We ran PET-MAD-S 1.6 (machine-learned potential) on In2SnBi2 [C2/m] (-1% biaxial strain in the (100) plane) (remark: doubtful: it relaxed to a cell whose proportions differ from the given one's by over 8%) and found that its strain energy is 0.020 meV/atom and its avg. in-plane stress (+ = tension) is 0.005 GPa.
When 3R-MoSSe [R3m] (-1.5% biaxial strain in the (0001) plane) is calculated with PET-OMat-S+D3(BJ) (machine-learned potential), the strain energy is 6.595 meV/atom and the avg. in-plane stress (+ = tension) is -3.816 GPa.